DFT-PBE gives Cu3Au-type PtNi3 a near-Fermi-level density of states (DOS, window half-width ≈ 0.2 eV) of 1.621 states/eV per atom, an average electron speed at the Fermi level of 2.549 10⁵ m/s, a spin polarization P close to the Fermi level of -67.72 % and a maximum local spin moment of 0.754 μB.

DFT-PBE gives a two-dimensional crystal of WSTe (biaxially strained in plane by +0.5%) (remark: without LO-TO splitting) a maximum zone-center phonon frequency (no LO-TO splitting) of 381 cm^-1.

DFT-PBE gives MnVN2 (space group R-3m) (-3% uniaxial strain along [11-20]) a lattice parameter a of 2.889 Å, a lattice constant c of 14.57 Å, a calculated density of 6.461 g/cm3, a mean nearest-neighbour distance of 2.036 Å, a shortest V–neighbor distance in the first coordination shell of 2.049 Å and a distance from V to its farthest first-shell neighbor of 2.076 Å.

DFT-PBE gives SnSi6C7 (space group #160) (biaxial ε∥ = +2%, (11-20) plane) a directionally averaged hole effective mass (harmonic mean) of 0.592 m_0, a strain energy of 13.13 meV per atom and a ⟨σ∥⟩ (tension positive) of 9.129 GPa.

DFT-PBEsol gives NiInSn (space group #216) a bulk elastic modulus of 94 GPa.

DFT-PBEsol predicts that zinc metastannate (space group #62) has a volume per atom of 11.1 Å3/atom.

DFT-r2SCAN gives Ru5Cu2Al7 (space group #123) (biaxial ε∥ = +2.4%, (001) plane) a ⟨σ∥⟩ (tension positive) of 8.059 GPa.

DFT-r2SCAN predicts that Cd3In2GeO8 (space group Cm) has a directionally averaged hole effective mass (harmonic mean) of 3.616 m_0.

PBE+D3(BJ) predicts that HfPtS4 (space group #10) (biaxial ε∥ = +1.5%, (100) plane) has a directionally averaged hole effective mass (harmonic mean) of 0.614 m_0, a strain energy of 3.879 meV per atom and a ⟨σ∥⟩ (tension positive) of 2.135 GPa.

DFT-PBEsol predicts that MnAl2Te4 (space group #42) (ε_biax = -2.4% in the (001) plane, all other strains zero) has a mean nearest-neighbour distance of 2.620 Å, a shortest Te–neighbor distance in the first coordination shell of 2.615 Å and a distance from Te to its farthest first-shell neighbor of 2.641 Å.

r2SCAN+rVV10 gives PbHgS2 (space group #38) a near-Fermi-level density of states (DOS, window half-width ≈ 0.2 eV) of 0.279 states/eV per atom and an average electron speed at the Fermi level of 3.784 10⁵ m/s.

PBE+U gives Cr2V3O9 (space group #9) a lattice parameter a of 7.057 Å, a unit-cell parameter b of 18.20 Å, a lattice constant c of 6.371 Å and a conventional unit cell angle β of 119.7 degrees.

DFT-PBE predicts that CoNiCu2 (space group #25) (uniaxially strained by -1% along [100]) (remark: doubtful) has a uniaxial stress (+ tensile, − compressive) of -2.053 GPa.

DFT-PBEsol predicts that YNbO4 (space group I-4m2) has an E_f of -3.18 eV/atom.

PET-OMAD-S (machine-learned potential) gives SnGe3S4 (space group #8) a min. optical phonon freq. at Γ (imag. as negative) of 66.23 cm^-1.

DFT-PBEsol predicts that LaNi2Zn (space group P63/mmc) (+1.2% biaxial strain in the (0001) plane) has a near-Fermi-level density of states (DOS, window half-width ≈ 0.4 eV) of 0.633 states/eV per atom, a strain energy of 2.146 meV per atom and a ⟨σ∥⟩ (tension positive) of 1.946 GPa.